DFT results

According to DFT-r2SCAN, the (3 1 2) facet of tetragonal dizirconium silicide [I4/mcm, tetragonal] has an electron work function of 3.7 eV.
At the r²SCAN+rVV10 level, tetragonal MgAl2GeAs4 [I-42m, tetragonal] shows a rigidity modulus of 36 GPa and an E-modulus of 93 GPa.